optB88-vdW predicts that tetragonal Zr2PdSb3 [P-4m2] has an electronic density of states near the Fermi level (within about 0.2 eV) of 0.530 states/eV per atom.